Simulation summary

formula & system & functional & remark & result \\
\hline
In-Ga-O in the amorphous phase (In:Ga at. ratio 1:2) & Ga atom (bonded to 4 O; 3.43 Å from the defect) at an O vacancy holding one H (charge -1; as H on metal; the missing O was bonded to 2 In and 2 Ga; nearest metals In at 1.8 Å, Ga at 2.0 Å, In at 2.1 Å, Ga at 2.5 Å and Ga at 3.7 Å) & LAK on r²SCAN geometries & such values missed their lab check; a learned potential made the glass; metals trap two of the electrons, and in HSE06 such forms are almost never as stable as charge +1 & quadrupole coupling C_Q of ⁷¹Ga 20.6 MHz \\
amorphous Ga-Zn oxide (Ga:Zn = 2:1) & Ga atom (bonded to 4 O; 3.85 Å from the defect) at an O vacancy (charge 0; the missing O was bonded to 2 Ga and 1 Zn; nearest metals Ga at 1.7 Å, Zn at 1.7 Å, Ga at 2.4 Å, Ga at 3.2 Å and Ga at 3.5 Å) & LAK on r²SCAN geometries & such values missed their lab check; a learned potential made the glass & quadrupole coupling C_Q of ⁷¹Ga -11.6 MHz \\
amorphous indium gallium zinc oxide with an atomic ratio of In:Ga:Zn = 1:4:1 & Ga atom (neighbours O at 1.82, 1.82, 1.88 and 1.91 Å; nearest metal Ga at 2.83 Å; 2.61 Å from the defect) at interstitial H (charge +1; as a hydroxyl; nearest metals Zn at 2.4 Å, Ga at 2.6 Å, In at 2.7 Å, Ga at 2.9 Å and Ga at 3.3 Å) & r2SCAN meta-GGA & such values missed their lab check; a learned potential made the glass & quadrupole coupling C_Q of ⁷¹Ga -21.5 MHz; field-gradient asymmetry η 0.56 \\
Ga-Zn-O in the amorphous phase (Ga:Zn at. ratio 5:1) & Ga atom (bonded to 4 O at 1.82 to 1.86 Å), melt-quench model no. 8, without defects & HSE06 on r²SCAN geometries & such values missed their lab check; a learned potential made the glass; the sign means little, as η is near 1 & quadrupole coupling C_Q of ⁷¹Ga -16.0 MHz \\